First-principles data

a-In-Ga-O (cation ratio In:Ga = 2:1), O atom (neighbours Ga at 1.83 Å (which has 4 O), Ga at 1.96 Å (6 O), In at 2.16 Å (6 O)), defect-free, melt-quenched sample 2 | HSE06 ΔSCF on r2SCAN geometries (remark: not checked against measurements; a learned potential made the glass) | ΔEB(O 1s) with respect to the pristine-film O average: 0.61 eV
OH* → H* + O* on Al/Sc-terminated Al₃Sc(111) | rev-vdW-DF2 (remark: this method missed its lab check) | activation energy from the adsorbed reactant: 0.89 eV